{"compound": "magnesium monoxide", "system": "B substituting for Mg paired with Na substituting for Mg, charge -1, spin 1/2, about Cs symmetry, nucleus: O with 5 Mg at 1.95 to 2.05 Å, 2.75 Å from the atom with the most spin, mean of 2 alike", "method": "r2SCAN on HSE06 geometries", "remark": "in a test radical the isotropic part was over 25% off the all-electron value", "isotropic part of the ¹⁷O hyperfine tensor [MHz]": -47.4, "anisotropic ¹⁷O hyperfine coupling constant b (A∥ = a + 2b) [MHz]": -4.86}
{"compound": "monoclinic hafnium(IV) oxide", "system": "Mg substituting for Hf paired with Si substituting for Hf, charge -1, spin 1/2, about C1 symmetry, nucleus: O with 1 Si at 1.83 Å and 2 Hf at 2.10 to 2.11 Å, 2.47 Å from the atom with the most spin", "method": "PBEsol on HSE06 geometries", "remark": "this charge is never the stable one", "isotropic part of the ¹⁷O hyperfine tensor [MHz]": -2.99, "anisotropic ¹⁷O hyperfine coupling constant b (A∥ = a + 2b) [MHz]": -4.81, "¹⁷O quadrupolar coupling constant C_Q [MHz]": -2.57, "spin density integrated over the atom's Voronoi cell [electrons]": 0.029}
{"compound": "corundum (aluminum(III) oxide)", "system": "Ge substituting for Al paired with Mg substituting for Al, charge -1, spin 1/2, about C3 symmetry, nucleus: O with 2 Al at 1.83 to 1.84 Å, 1 Ge at 2.02 Å and 1 Mg at 2.11 Å, 2.02 Å from the atom with the most spin, mean of 3 alike", "method": "PBEsol on HSE06 geometries", "remark": "this charge is never the stable one", "isotropic part of the ¹⁷O hyperfine tensor [MHz]": -54.4, "anisotropic ¹⁷O hyperfine coupling constant b (A∥ = a + 2b) [MHz]": -9.71, "¹⁷O quadrupolar coupling constant C_Q [MHz]": 3.18, "spin density integrated over the atom's Voronoi cell [electrons]": 0.061}
{"compound": "monoclinic zirconium(IV) oxide", "system": "Cl substituting for O paired with Ga substituting for Zr, charge +1, spin 1/2, on the O site with 3 Zr at a mean 2.09 Å, about C1 symmetry, nucleus: O with 2 Zr at 2.05 to 2.11 Å and 1 O at 2.26 Å, with the most spin", "method": "r2SCAN on HSE06 geometries", "remark": "this charge is never the stable one; in a test radical the isotropic part was over 25% off the all-electron value", "isotropic part of the ¹⁷O hyperfine tensor [MHz]": -84.5, "anisotropic ¹⁷O hyperfine coupling constant b (A∥ = a + 2b) [MHz]": -93.3}
{"compound": "beta-Ga2O3", "space_group": "C2/m", "system": "Li on Ga's site next to Ti on Ga's site, charge +1, spin 1, on the Ga site with 4 O at a mean 1.84 Å and the Ga site with 6 O at a mean 2.00 Å, about C1 symmetry, nucleus: O with 2 Ga at 1.89 to 2.01 Å and 1 Li at 1.93 Å, with the most spin", "method": "HSE06", "isotropic part of the ¹⁷O hyperfine tensor [MHz]": -30.3, "anisotropic ¹⁷O hyperfine coupling constant b (A∥ = a + 2b) [MHz]": -62.7, "¹⁷O quadrupolar coupling constant C_Q [MHz]": -12.3, "quadrupolar asymmetry parameter η_Q": 0.52, "spin density integrated over the atom's Voronoi cell [electrons]": 0.821, "site-projected net spin of s character (PAW sphere) [electrons]": 0.013}
{"compound": "tetragonal strontium titanium trioxide", "system": "Co substituting for Ti, charge 0, spin 1/2, about C1 symmetry, nucleus: O with 1 Co at 1.82 Å, 1 Ti at 2.16 Å and 4 Sr at 2.67 to 2.74 Å, 1.82 Å from the atom with the most spin", "method": "DD-PBE0 on HSE06 geometries", "remark": "some of the distortion may be the host's own", "isotropic part of the ¹⁷O hyperfine tensor [MHz]": -6.78, "anisotropic ¹⁷O hyperfine coupling constant b (A∥ = a + 2b) [MHz]": -17.7, "¹⁷O quadrupolar coupling constant C_Q [MHz]": -7.61, "spin density integrated over the atom's Voronoi cell [electrons]": 0.067}
{"compound": "alpha-quartz silicon(IV) oxide", "space_group": "P3221", "system": "Hf substituting for Si paired with interstitial Cu, charge +2, spin 1/2, about C1 symmetry, nucleus: O with 2 Si at 1.68 Å and 1 Cu at 1.92 Å, 1.92 Å from the atom with the most spin", "method": "r2SCAN on HSE06 geometries", "remark": "in a test radical the isotropic part was over 25% off the all-electron value", "isotropic part of the ¹⁷O hyperfine tensor [MHz]": -32.5, "anisotropic ¹⁷O hyperfine coupling constant b (A∥ = a + 2b) [MHz]": -11.3}
{"compound": "HfZrO4", "space_group": "Pc", "system": "La on Zr's site next to Y on Zr's site, polar orthorhombic phase, Hf and Zr in alternate (001) planes, charge -1, spin 1/2, about C1 symmetry, nucleus: O with 1 Zr at 2.12 Å, 2 Hf at 2.13 to 2.24 Å and 1 La at 2.44 Å, 4.64 Å from the atom with the most spin", "method": "DD-PBE0 on HSE06 geometries", "remark": "this charge is never the stable one", "isotropic part of the ¹⁷O hyperfine tensor [MHz]": -3.63, "anisotropic ¹⁷O hyperfine coupling constant b (A∥ = a + 2b) [MHz]": -3.10, "¹⁷O quadrupolar coupling constant C_Q [MHz]": -1.55, "spin density integrated over the atom's Voronoi cell [electrons]": 0.017}
{"compound": "zinc monoxide", "system": "Re substituting for Zn, charge +2, spin 3/2, about Cs symmetry, nucleus: O with 1 Re at 1.98 Å and 3 Zn at 1.99 to 2.09 Å, 1.98 Å from the atom with the most spin, mean of 2 alike", "method": "DD-PBE0 on HSE06 geometries", "isotropic part of the ¹⁷O hyperfine tensor [MHz]": -14.4, "anisotropic ¹⁷O hyperfine coupling constant b (A∥ = a + 2b) [MHz]": 4.68, "¹⁷O quadrupolar coupling constant C_Q [MHz]": -3.20, "spin density integrated over the atom's Voronoi cell [electrons]": 0.146}
{"compound": "bixbyite yttrium sesquioxide", "system": "Ti substituting for Y, charge 0, spin 1/2, on the Y site with 6 O at a mean 2.28 Å, about S6 symmetry, nucleus: O with 1 Ti at 2.15 Å and 3 Y at 2.28 to 2.32 Å, 2.15 Å from the atom with the most spin, mean of 6 alike", "method": "DD-PBE0 on HSE06 geometries", "isotropic part of the ¹⁷O hyperfine tensor [MHz]": 1.69, "anisotropic ¹⁷O hyperfine coupling constant b (A∥ = a + 2b) [MHz]": -1.94, "¹⁷O quadrupolar coupling constant C_Q [MHz]": -1.50, "spin density integrated over the atom's Voronoi cell [electrons]": 0.011}
{"compound": "hexagonal lanthanum sesquioxide", "space_group": "P-3m1", "system": "Hf substituting for La paired with a La monovacancy, charge +1, spin 1/2, about C1 symmetry, nucleus: O with 1 O at 1.33 Å and 2 La at 2.63 to 2.79 Å, part of the defect and with the most spin", "method": "DD-PBE0 on HSE06 geometries", "remark": "a lower, rearranged state exists", "isotropic part of the ¹⁷O hyperfine tensor [MHz]": -39.4, "anisotropic ¹⁷O hyperfine coupling constant b (A∥ = a + 2b) [MHz]": -96.2, "¹⁷O quadrupolar coupling constant C_Q [MHz]": 16.8, "spin density integrated over the atom's Voronoi cell [electrons]": 0.561}
{"compound": "cubic diindium trioxide", "system": "Tc substituting for In, charge +2, spin 1, on the In site with 6 O at a mean 2.19 Å, about C2 symmetry, nucleus: O with 1 Tc at 1.92 Å and 3 In at 2.31 to 2.36 Å, 1.92 Å from the atom with the most spin, mean of 2 alike", "method": "DD-PBE0 on HSE06 geometries", "isotropic part of the ¹⁷O hyperfine tensor [MHz]": -3.94, "anisotropic ¹⁷O hyperfine coupling constant b (A∥ = a + 2b) [MHz]": 4.06, "¹⁷O quadrupolar coupling constant C_Q [MHz]": 3.20, "spin density integrated over the atom's Voronoi cell [electrons]": 0.090}
{"compound": "quartz-type germanium(IV) oxide", "system": "interstitial H paired with interstitial H, charge +1, spin 1/2, about C1 symmetry, nucleus: O with 2 Ge at 1.73 to 1.74 Å, 1.74 Å from the atom with the most spin", "method": "r2SCAN on HSE06 geometries", "remark": "this charge is never the stable one; in a test radical the isotropic part was over 25% off the all-electron value", "isotropic part of the ¹⁷O hyperfine tensor [MHz]": -112, "anisotropic ¹⁷O hyperfine coupling constant b (A∥ = a + 2b) [MHz]": -7.34}
{"compound": "rutile SnO2", "space_group": "P42/mnm", "system": "W on Sn's site, charge +1, spin 1/2, about D2h symmetry, nucleus: O with 1 W at 1.95 Å and 2 Sn at 2.15 Å, 1.95 Å from the atom with the most spin, mean of 2 alike", "method": "PBEsol on HSE06 geometries", "remark": "sensitive to the k-mesh", "isotropic part of the ¹⁷O hyperfine tensor [MHz]": 0.80, "anisotropic ¹⁷O hyperfine coupling constant b (A∥ = a + 2b) [MHz]": 1.23, "¹⁷O quadrupolar coupling constant C_Q [MHz]": 3.71, "spin density integrated over the atom's Voronoi cell [electrons]": -0.002}
{"compound": "hafnium(IV) silicate", "space_group": "I41/amd", "system": "antisite Si on the Hf sublattice paired with antisite Si on the Hf sublattice, charge -1, spin 1/2, about C1 symmetry, nucleus: O with 2 Si at 1.60 to 1.63 Å, 2.75 Å from the atom with the most spin", "method": "HSE06", "remark": "this charge is never the stable one", "isotropic part of the ¹⁷O hyperfine tensor [MHz]": -67.8, "anisotropic ¹⁷O hyperfine coupling constant b (A∥ = a + 2b) [MHz]": -6.56, "¹⁷O quadrupolar coupling constant C_Q [MHz]": -5.44, "quadrupolar asymmetry parameter η_Q": 0.34, "spin density integrated over the atom's Voronoi cell [electrons]": 0.059, "site-projected net spin of s character (PAW sphere) [electrons]": 0.007}
{"compound": "zircon (ZrSiO4)", "system": "F substituting for O paired with a Si monovacancy, charge 0, spin 1/2, about Cs symmetry, nucleus: O with 1 O at 1.31 Å and 2 Zr at 2.17 to 2.84 Å, with the most spin, mean of 2 alike", "method": "HSE06", "isotropic part of the ¹⁷O hyperfine tensor [MHz]": -43.1, "anisotropic ¹⁷O hyperfine coupling constant b (A∥ = a + 2b) [MHz]": -87.0, "¹⁷O quadrupolar coupling constant C_Q [MHz]": -13.7, "quadrupolar asymmetry parameter η_Q": 0.89, "spin density integrated over the atom's Voronoi cell [electrons]": 0.500, "site-projected net spin of s character (PAW sphere) [electrons]": 0.008}